Q: What does r2SCAN+rVV10 give for the reaction Hf-O + NH3 → Hf-NH2 + H-O of one molecule with one Hf-O bond in amorphous HfO2 network (molecule still intact beside one typical 2.04 Å bond, original first shell of the target Hf: 6 O, of the leaving O: 3 Hf at 103° and 140° to the bond) (remark: a learned potential made the glass; other bonds change too)?
A: The Hf–O distance for the scissile bond (attacked to departing atom) is 2.05 Å, the distance between the attacked Hf and the N of the molecule is 4.02 Å, the distance between the N of the molecule and the transferred H is 1.08 Å and the O···H distance (leaving atom to transferred atom) is 3.24 Å.